{"compound": "RuAl", "space_group": "Pm-3m, #221", "system": "free-standing [111] nanowire (d = 0.44 nm), 6 atoms per repeat, as Al3Ru3", "method": "RPBE on rescaled r2SCAN geometries", "remark": "this method missed its lab check on elements' work functions", "work function [eV]": 4.43}
{"compound": "α-quartz SiO2", "system": "Cu_Si defect, charge +1, spin 2, about C2 symmetry, nucleus: Cu with 4 O at 1.74 to 1.99 Å, part of the defect and with the most spin", "method": "r2SCAN on HSE06 geometries", "remark": "transition-metal guests' couplings missed their lab check; a lower, rearranged state exists; much of the isotropic part may be the PAW potential's error; the orbital term is left out, and may be large", "isotropic ⁶³Cu hyperfine coupling a [MHz]": -58.5}
{"compound": "ZnInGaO4", "space_group": "R3m, #160", "system": "N_i defect, in the growth that favours it most, with chemical potentials relative to the elements of -1.03 eV for N", "method": "r2SCAN with HSE06 band edges", "remark": "a lower state may be missing; an unsure finite-size correction; not checked against measurements", "formation energy with Fermi level at valence band top (charge +3) [eV]": 1.15}
{"compound": "hydrolysis of the Si–O bond in SiH(OH)2–OSiH3 (hydrogen silsesquioxane cluster model) in water", "system": "3 further explicit waters, in pure water, associative path", "method": "r2SCAN-D4/SMD//B3LYP-D4", "remark": "this method missed its lab check", "Gibbs energy of the reactant complex relative to the separated reactants (25 °C) [kJ/mol]": 6.3, "Gibbs energy of the intermediate relative to the separated reactants (adduct, 25 °C) [kJ/mol]": 68.8, "Gibbs energy of the product complex relative to the separated reactants (25 °C) [kJ/mol]": 17.3}